When TmIr3B2 (P6/mmm) is calculated with r2SCAN meta-GGA, the E_f is -0.77 eV atom⁻¹.
When hexagonal KMo3Se3 (No. 176) is calculated with r2SCAN meta-GGA, the calculated band gap is 0.00 eV.
When rhombohedral Gd4PdAs4 (No. 160) is calculated with r2SCAN meta-GGA, the crystal density is 7.80 g/cm³, the energy relative to the most stable decomposition products is 64 meV atom⁻¹, the cohesive energy is 5.04 eV atom⁻¹ and the DOS at E_F is 0.16 per eV per atom.
When trigonal Hf2Ti3Os (No. 151) is calculated with r2SCAN meta-GGA, the magnetic moment per atom is 0.00 μB/atom.
We ran r2SCAN meta-GGA on KPtCrF6 (F-43m) and found that its magnetic moment per atom is 0.56 μB/atom.
We ran DD-r2SCANH with spin-orbit coupling on orthorhombic Ba(BrO3)2 (No. 43) and found that its calculated band gap is 8.16 eV.
We ran r2SCAN meta-GGA on tetragonal WOsAl2Si2 (No. 123) and found that its G is 163.4 GPa and its tensile modulus is 392 GPa.
When orthorhombic NaPbLuO4 (No. 26) is calculated with r2SCAN meta-GGA, the calculated band gap is 1.73 eV.